Simulation summary

We ran HSE06 on Cd on Ti's site in tetragonal PbTiO3 in P4mm and found that its dNN(Cd–O) at q = 0 is 2.14 Å, its Cd dopant offset from the lattice site at q = 0 is 0.15 Å, its dNN(Cd–O) at q = -2 is 2.12 Å and its Cd dopant offset from the lattice site at q = -2 is 0.19 Å.